DFT results

[HSE06 on r²SCAN geometries] Si (space group Fd-3m, No. 227), Sn_Si at the 60° perfect dislocation, Burgers vector 1/2⟨110⟩, line along ⟨110⟩, glide plane (111), core structure: glide set, with a 5/7 ring and its core atoms paired along the line, one defect per 15.4 Å of line (remark: the same calculation in r2SCAN missed its lab check): defect–dislocation interaction energy, attraction counted as positive, Fermi energy 0.23 eV above the valence band edge = 0.81 eV, defect–dislocation interaction energy, attraction counted as positive, Fermi energy 0.73 eV above the valence band edge = 0.81 eV
[r2SCAN] gallium arsenide (GaAs) (space group F-43m, No. 216), substitutional O on the As site at the Ga-core 30° Shockley partial, Burgers vector 1/6⟨112⟩, line along ⟨110⟩, glide plane (111), core structure: glide set, with its core atoms paired along the line, one defect per 16.0 Å of line (remark: this method missed its lab check in Si; includes the potential of a charged line, which depends on the cell): dislocation binding energy of the defect with charge +1, positive if attractive = 0.95 eV, dislocation binding energy of the defect with charge -1, positive if attractive = 0.82 eV
[dielectric-dependent r²SCAN hybrid on r²SCAN geometries] SiC (space group F-43m, No. 216), C vacancy at the Si core of the Lomer edge dislocation, Burgers vector 1/2⟨110⟩, line along ⟨110⟩, glide plane (001), core structure: 5/7 ring, one defect per 12.3 Å of line (remark: the same calculation in r2SCAN missed its lab check in Si; the crystal between the cell's cores is strongly sheared): dislocation binding energy of the defect with charge +2, positive if attractive = 1.66 eV
[PBEsol] Mo (space group Im-3m, No. 229), Sc_Mo at the 1/2⟨111⟩ edge dislocation, 1/2⟨111⟩(110) slip system, dislocation line along ⟨112⟩, one defect every 7.7 Å along the dislocation (remark: the same calculation in r2SCAN missed its lab check in other metals): binding energy to the dislocation (positive = attractive) = 0.81 eV
[r²SCAN on PBEsol geometries] W (space group Im-3m, No. 229), palladium replacing tungsten at the 71-degree mixed (1/2)⟨111⟩ dislocation, 1/2⟨111⟩(110) slip system, dislocation line along ⟨111⟩, one defect every 8.2 Å along the dislocation (remark: this method missed its lab check): binding energy to the dislocation (positive = attractive) = 1.11 eV
[HSE06 on r²SCAN geometries] gallium nitride (GaN) (space group P6_3mc, No. 186), indium on the gallium sublattice at a threading edge dislocation with b = 1/3⟨11-20⟩, Burgers vector 1/3⟨11-20⟩, line along [0001], glide plane (1-100), core structure: 5/7 ring, one defect per 10.4 Å of line (remark: the same calculation in r2SCAN missed its lab check in Si; the core itself may hold these carriers): defect–dislocation interaction energy, attraction counted as positive, Fermi energy 1.6 eV above the valence band edge = 0.95 eV, defect–dislocation interaction energy, attraction counted as positive, Fermi energy 2.8 eV above the valence band edge = 1.16 eV